Calculated properties

With LDA, we obtain for the Ta₈Ru (1 1 0) surface (I4/mmm, No. 139) (20.7 Å film) a calculated E_gap of 0.00 eV.
Calculations on the Rb₂CdO₂ (0 0 1) surface (Pbcn, No. 60) (6.3 Å film) with r2SCAN yield a calculated E_gap of 1.30 eV.
Calculations on the (110) surface of AgTeSe4 (P2/c) (7.9 Å film) with HISS yield a calculated E_gap of 0.00 eV.
Calculations on the (001) surface of Ba2Si (Pnma) (5.0 Å film) with HSE06 (remark: doubtful: the gap is so narrow that the bands may be crossed or inverted) yield a calculated E_gap of 0.14 eV.